Simulation summary

- cryolite (sodium hexafluoroaluminate), Ge at the Al position, on 1 of 4 sublattice sites: r²SCAN+rVV10 substitution energy 7.28 eV
- Cs$_{2}$PbGeBr$_{6}$ (Fm$\bar{3}$m), Se at the Br position, 4.17% Se doping: r2SCAN meta-GGA lattice constant a 11.45 Å, mean distance from the doped site to its 2 nearest neighbours 2.642 Å, change in volume per atom -0.477 %
- CuCdHgAlSe$_{4}$ (I$\bar{4}$): r2SCAN meta-GGA volume 25.1 Å³ per atom
- In5PAs3Sb (Imm2), (100) surface, 8.7 Å film: TM (remark: doubtful: it includes the strain energy of another functional's geometry) surface energy 0.54 J/m²
- K2NiF4-type potassium tetrafluorocobaltate(II) (I4/mmm), (001) slab, thickness t = 6.5 Å: GGA-PBEsol surface energy 0.20 J/m²
- InGaSe$_{2}$ (Pmma), 2D form, number of layers: 1: DFT-LDA mean electron mass 0.15 electron masses
- Ag2In (Cmcm), (001) surface, 12.0 Å film: HSE06 hybrid DFT (remark: doubtful: it includes the strain energy of another functional's geometry) surface energy 0.58 J/m²
- ZrAuIn (10$\bar{1}$0) (P$\bar{6}$2m), thickness t = 12.4 Å: HSE06 hybrid DFT work function 4.03 eV
- Ta6Al7 (R-3m), (10-11) surface, 4.4 Å film: GGA-PBEsol density of states within about 0.2 eV of the Fermi level 0.756 states/eV per atom
- Mg$_{8}$Rh$_{2}$Au (001) (C2/m), thickness t = 12.4 Å: BEEF-vdW work function 3.23 eV
- Ba$_{2}$SrCaS$_{4}$ (Cmmm): WC (remark: doubtful: it includes the strain energy of another functional's geometry) energy of mixing from Sr3CaS4 and Ba3CaS4 in the Cmmm structure 36.21 meV/atom
- La$_{2}$GaTe (001) (Cmcm), thickness t = 4.4 Å: r2SCAN meta-GGA mean distance to the nearest neighbour 2.929 Å, distance between the film's outermost nuclei 2.853 Å, shortest distance between two atoms 2.565 Å
- FePtCu (110) (Imm2), thickness t = 8.6 Å: DFT-LDA (remark: doubtful: it includes the strain energy of another functional's geometry) surface energy 2.10 J/m²
- Na$_{2}$HgBr$_{4}$ (Cmmm), neutral Br monovacancy (5-fold site), supercell size: 28 atoms: TM calculated widest gap near the Fermi level 1.488 eV, calculated gap between filled and empty levels 0.000 eV
- Pt$_{2}$PdGe$_{4}$ (11$\bar{2}$0) (R$\bar{3}$m), thickness t = 6.0 Å: HSE06 hybrid DFT work function 4.69 eV
- σ-nickel pyrophosphate (010), thickness t = 14.7 Å: HISS (remark: not the ground state) electron affinity 3.33 eV